1. CoGe2Ni7Si2 (Pm, no. 6), Fe on the Ni site (next to 1 Co, 1 Ge, 7 Ni and 4 Si), 1 in 14: r2SCAN meta-GGA density of states within about 0.4 eV of the Fermi level 0.543 states/eV per atom
2. BaO4Sr (Pmmm, no. 47): DFT (PBEsol) (remark: doubtful: two programs disagree under PBEsol) energy of mixing from SrO2 and BaO2 in the Immm structure 29.51 meV/atom
3. Rh2CoCu2Al5 (Amm2), (010) surface, 8.3 Å film: DFT (PBEsol) mean distance to the nearest neighbour 2.489 Å, distance between the film's outermost nuclei 6.783 Å, shortest distance between two atoms 2.400 Å
4. Pb3SnS4 (R-3m), (10-10) surface, 4.8 Å film: PET-MAD-S 1.6 (machine-learned potential) surface energy 0.3 J/m²
5. N4Sc3Zr2(10-11) (R-3m, no. 166), 8.3 Å film: HISS work function 3.7 eV
6. As4Cd2Ge (Pnma, no. 62), Pb on the Cd site, 1 in 8: optB88-vdW (remark: doubtful: it includes the strain energy of another functional's geometry) substitution energy 0.6 eV
7. Pd8SbZn2 (C2/m, no. 12): PET-OMat-S (machine-learned potential) bulk modulus 141 GPa
8. Ni3Cu3Al2 (P3m1), Sn substituting for Al (next to 6 Al and 6 Cu), 25% Sn: r2SCAN meta-GGA lattice constant a 2.688 Å, lattice constant c 16.17 Å, mean distance from the doped site to its 12 nearest neighbours 2.798 Å, change in volume per atom 6.409 %
9. Ga2Si2Sr(11-20) (P-3m1, no. 164), 6.3 Å film: DFT (PBEsol) surface energy 0.8 J/m²
10. KRhSe2(11-20) (R-3m, no. 166), 9.6 Å film: TASK electron affinity 2.8 eV
11. MoPt2Se8V (P2, no. 3), two-dimensional structure, 2 layers: r²SCAN+rVV10 ionization energy 5.2 eV
12. Ba2F6Mg(10-10) (P-3m1, no. 164), 9.9 Å film: HSE06 hybrid DFT theoretical smallest direct gap 6.813 eV
13. NbPt3 (I4/mmm, no. 139): MACE-MPA-0 (machine-learned potential) formation energy -0.7 eV per atom
14. MoSe2Te2Ti (C2/m, no. 12): vdW-DF (remark: doubtful: it includes the strain energy of another functional's geometry) formation energy -0.5 eV per atom
15. Al2In4Sr3 (C2/m, no. 12): MACE-MPA-0 (machine-learned potential) shear modulus (Hill average) 21.47 GPa, Young's modulus (Hill average) 53.62 GPa, Poisson's ratio (Hill average) 0.249, longitudinal speed of sound in a polycrystal 3.632 km/s, transverse speed of sound in a polycrystal 2.100 km/s, elastic Debye temperature 224.8 K
16. AlCl6Co (C2, no. 5): HLE17 (remark: doubtful) electron effective mass 5.14 electron masses